Simulation summary

tetragonal Hf5Te4 (space group I4/m) by HSE12s → density of states N(E) averaged over approximately EF ± 0.4 eV 0.474 states/eV per atom
tetragonal Pd6YCa (space group P4/mmm), Vac_{Pd}^{0} defect (next to 8 Pd and 4 Y), 32-atom host supercell by HSE06 → density of states N(E) averaged over approximately EF ± 0.4 eV 0.322 states/eV per atom
cubic RhNaF6 (space group Fm-3m) by r²SCAN (remark: doubtful: the average over energy may be far from the value at the Fermi level itself, and can even change the other way) → density of states N(E) averaged over approximately EF ± 0.4 eV 0.512 states/eV per atom
monoclinic Ni3Ge2 (space group P2/c), As_{Ge} defect (6-fold site), 1 out of 12 by LDA → density of states N(E) averaged over approximately EF ± 0.4 eV 0.518 states/eV per atom